Task: estimate the r2SCAN result for a single interstitial Cu atom in a-Cu₅₀Zr₅₀ (relaxed from the largest voids, mean over sites) (remark: a learned potential made the glass).
Answer: Bader charge of Cu (at the easiest hop's saddle) -1.29 e, Bader volume of Cu (at the easiest hop's saddle) 18.7 Å³, magnetic moment of Cu (at the easiest hop's saddle) 0.0 μB and distance from Cu to its nearest atom (at the easiest hop's saddle) 2.35 Å

Task: estimate the r2SCAN result for tetragonal H₂Li₂Pd (I4/mmm).
Answer: lattice constant a 3.089 Å and lattice constant c 10.268 Å

Q: What does LAK on r2SCAN geometries give for a Ga atom (bonded to 5 O at 1.88 to 2.03 Å) in amorphous form of Ga₂O₃ (defect-free, quenched sample 1) (remark: such values missed their lab check; a learned potential made the glass)?
A: The quadrupole coupling C_Q of ⁷¹Ga is 9.3 MHz.

Task: estimate the r2SCAN+rVV10 result for butanethiol adsorbed on amorphous Si₂N₂O substrate exposing 1.7 NH₂, 3.4 OH and 3.4 NH sites per square nanometer (1.18 nm² cell) (remark: one patch of a glass that a learned potential made; the slab has a lower form).
Answer: change in the cell's dipole moment on adsorption (positive if its positive end points outward) 0.10 e Å, zero-point correction to the adsorption energy 0.03 eV and harmonic entropy of adsorption (250 °C, 1 bar) -170 J/(mol K)